{"compound": "amorphous oxide of In and Zn in the atomic ratio 1:5", "system": "Zn atom (bonded to 4 O at 1.95 to 2.06 Å), defect-free, melt-quenched sample 6", "method": "r2SCAN", "remark": "such values missed their lab check; a learned potential made the glass", "quadrupole coupling C_Q of ⁶⁷Zn [MHz]": 21.9, "field-gradient asymmetry η": 0.26}
{"compound": "amorphous oxide of Ga and Zn in the atomic ratio 1:2", "system": "Zn atom (with a share of the trapped electrons; neighbours O at 1.91, 2.05 and 2.31 Å; nearest metal Zn at 2.34 Å; 4.9 Å from the defect) at interstitial H (charge -1; as a hydroxyl; nearest metals Zn at 2.4 Å, Zn at 2.4 Å, Zn at 2.4 Å, Zn at 2.7 Å and Ga at 2.9 Å)", "method": "r2SCAN", "remark": "such values missed their lab check; a learned potential made the glass; it may ionize in a larger cell; metals trap two of the electrons, and in HSE06 such forms are almost never as stable as charge +1; includes a lasting rearrangement of the glass; the sign means little, as η is near 1", "quadrupole coupling C_Q of ⁶⁷Zn [MHz]": -29.2, "field-gradient asymmetry η": 0.96}
{"compound": "amorphous Ga-Zn oxide (Ga:Zn = 1:5)", "system": "Zn atom (bonded to 4 O; 3.15 Å from the defect) at an O vacancy holding one H (charge +1; as H on metal; the missing O was bonded to 5 Zn; nearest metals Zn at 2.1 Å, Zn at 2.1 Å, Zn at 2.4 Å, Zn at 2.4 Å and Zn at 2.8 Å)", "method": "r2SCAN", "remark": "such values missed their lab check; a learned potential made the glass", "quadrupole coupling C_Q of ⁶⁷Zn [MHz]": 18.1, "field-gradient asymmetry η": 0.06}
{"compound": "amorphous Ga-Zn oxide (Ga:Zn = 2:1)", "system": "Zn atom (bonded to 4 O at 1.90 to 2.16 Å), defect-free, quenched sample 7", "method": "r2SCAN", "remark": "such values missed their lab check; a learned potential made the glass", "quadrupole coupling C_Q of ⁶⁷Zn [MHz]": 28.1, "field-gradient asymmetry η": 0.77}
{"compound": "amorphous InGaZnO4 of low density (4.75 g/cm³)", "system": "Zn atom (bonded to 3 O; 3.97 Å from the defect) at an O vacancy with one H 4.1 Å away (charge +1; as H on metal; the missing O was bonded to 2 Ga and 1 Zn; the metals nearest to the vacant site are Zn at 2.0 Å, Ga at 2.5 Å, Ga at 3.3 Å, In at 3.6 Å and In at 3.7 Å)", "method": "r2SCAN", "remark": "such values missed their lab check; a learned potential made the glass; includes a lasting rearrangement of the glass", "quadrupole coupling C_Q of ⁶⁷Zn [MHz]": 49.3, "field-gradient asymmetry η": 0.30}
{"compound": "a-In–Ga–Zn–O with cation ratio In:Ga:Zn = 2:1:2", "system": "Zn atom (bonded to 4 O at 1.91 to 2.01 Å), defect-free, melt-quenched sample 7", "method": "HSE06 on r2SCAN geometries", "remark": "such values missed their lab check; a learned potential made the glass", "quadrupole coupling C_Q of ⁶⁷Zn [MHz]": 12.4}
{"compound": "amorphous oxide of In and Zn in the atomic ratio 1:2", "system": "Zn atom (bonded to 5 O; 3.51 Å from the defect) at an O vacancy holding one H (charge -1; as H on metal; the missing O was bonded to 2 In and 2 Zn; nearest metals Zn at 1.9 Å, In at 1.9 Å, Zn at 2.4 Å, In at 2.6 Å and Zn at 3.0 Å)", "method": "LAK on r2SCAN geometries", "remark": "such values missed their lab check; a learned potential made the glass; it may ionize in a larger cell; metals trap two of the electrons, and in HSE06 such forms are almost never as stable as charge +1", "quadrupole coupling C_Q of ⁶⁷Zn [MHz]": -16.0}
{"compound": "amorphous oxide of Ga and Zn in the atomic ratio 1:1", "system": "Zn atom (bonded to 4 O; 3.96 Å from the defect) (the higher in coupling of 2 such) at an O vacancy holding one H (charge +1; as H on metal; the missing O was bonded to 3 Ga; nearest metals Ga at 1.9 Å, Ga at 2.4 Å, Ga at 2.8 Å, Zn at 2.9 Å and Zn at 3.4 Å)", "method": "LAK on r2SCAN geometries", "remark": "such values missed their lab check; a learned potential made the glass; the sign means little, as η is near 1", "quadrupole coupling C_Q of ⁶⁷Zn [MHz]": -13.2}